Computed values

Crystal & Case & Method & Remark & Result \\
\hline
rhenium–iridium neutral-atom pair in isolation & head-on impact, CM-frame energies, lowest electronic state obtained & scalar-relativistic CCSD(T) & not checked against measurements; lacks spin-orbit coupling, which matters here; less sure, as one determinant describes the pair poorly & turning-point distance for a collision energy of 100 eV 1.215 Å \\
lanthanum–rhenium neutral-atom pair in isolation & head-on impact, CM-frame energies, lowest electronic state obtained & scalar-relativistic CCSD(T) & not checked against measurements; lacks spin-orbit coupling, which matters here; less sure, as one determinant describes the pair poorly & turning-point distance for a collision energy of 300 eV 1.011 Å \\
lanthanum–lead neutral-atom pair in isolation & head-on impact, CM-frame energies, lowest electronic state obtained & scalar-relativistic CCSD(T) & not checked against measurements & turning-point distance for a collision energy of 300 eV 1.059 Å; turning-point distance for a collision energy of 3000 eV 0.583 Å \\
manganese–strontium neutral-atom pair in isolation & head-on impact, CM-frame energies, lowest electronic state obtained & scalar-relativistic CCSD(T) & not checked against measurements; less sure, as one determinant describes the pair poorly & turning-point distance for a collision energy of 3 eV 2.188 Å \\
hafnium–thallium neutral-atom pair in isolation & head-on impact, CM-frame energies, lowest electronic state obtained & scalar-relativistic ωB97M-V & not checked against measurements; lacks spin-orbit coupling, which matters here & turning-point distance for a collision energy of 1 eV 2.249 Å; turning-point distance for a collision energy of 3 eV 2.093 Å; turning-point distance for a collision energy of 10 eV 1.846 Å; turning-point distance for a collision energy of 30 eV 1.579 Å; turning-point distance for a collision energy of 100 eV 1.274 Å \\
an isolated pair of neutral Kr and Rh atoms & lowest electronic state found, head-on collision, by centre-of-mass energy & scalar-relativistic CCSD(T) & not checked against measurements; a point of its curve is missing & turning-point distance for a collision energy of 1 eV 2.075 Å \\